The (100) facet of In2AlN3 (#36) (15.4 Å slab) was studied in PBE+D4 (remark: doubtful: it includes the strain energy of another functional's geometry), where its surface formation energy equals 1.76 J/m^2.

The (100) facet of beta-Ga2O3 (#12) (17.9 Å slab) was studied in SevenNet-l3i5+D3(BJ) (machine-learned potential), where its surface formation energy equals 0.72 J/m^2.

Within PBEsol, the (010) facet of BaN2 (#15) (6.5 Å slab) is found to have a surface formation energy of 0.62 J/m^2.

The (010) facet of CdAs (#61) (11.7 Å slab) was studied in PBEsol, where its surface formation energy equals 0.54 J/m^2.